At the TASK level, tetragonal CdSn3Te4 (110) (space group P4/mmm) (15.5 Å thick film) (remark: doubtful) shows a density of electronic states g(E) within roughly 0.2 eV on either side of the Fermi level of 0.066 states/eV per atom. At the vdW-DF-cx level, tetragonal MgHf4Zn (space group P4/mmm) shows a density of electronic states g(E) within roughly 0.2 eV on either side of the Fermi level of 0.751 states/eV per atom. At the r²SCAN level, orthorhombic TaPt (010) (space group Cmcm) (10.4 Å thick film) shows a density of electronic states g(E) within roughly 0.2 eV on either side of the Fermi level of 0.847 states/eV per atom. At the MS-B86bl level, the (100) surface of Ta2Nb4CN5 (space group C2/m) (5.6 Å film) shows a density of electronic states g(E) within roughly 0.2 eV on either side of the Fermi level of 0.452 states/eV per atom.